[DFT (r2SCAN)] RhOF in #14, (100) slab: specific surface energy = 0.86 J/m2
[DFT (PBEsol)] 20 µm of 2H-AlGa3N4, doped to 3.7e15 cm⁻³: mixing enthalpy ΔH_mix relative to the binaries = 4.1 meV atom⁻¹
[DFT (r2SCAN)] CoUGe3 in #107: volume = 17.7 Å^3/atom
[r2SCAN, with faces that a learned potential relaxed and DFT didn't] GaScYBr in #156, face: (0 0 1): E_form of a 5 nm particle from MLFF-relaxed slabs not re-relaxed in DFT = -0.690 eV/atom
[DFT (r2SCAN)] Ni2MgY2 in #127: volumetric mass density = 5.25 g/cm3, E_compound − E_competing phases = 5 meV atom⁻¹, cohesive energy of the solid = 4.17 eV/atom, DOS at the Fermi level = 0.72 per eV per atom
[DFT (r2SCAN)] Na2UP2 in P-3m1 (remark: the magnetic order is undecided): magnetic moment per atom = 0.40 μB per atom
[DFT (r2SCAN)] Rh2ThSi2 in #139, (001) slab: specific surface energy = 1.80 J/m2
[r2SCAN, for its lowest face] Li2PO2N in #36: surface energy γ = 0.58 J/m2, ionisation potential (IP) of the facet = 5.30 eV